DFT results

formula & space group & theory & shear modulus [GPa] & modulus of elasticity in tension [GPa] & Poisson's ratio (μ) & ρ [g/cm^3] & B [GPa] & universal anisotropy factor A$_U$ \\
\hline
Rb$_2$SiS$_3$ & No. 12 & r²SCAN+rVV10 & 9.3 & 24.3 & 0.31 & 2.82 & 20.6 & 3.0 \\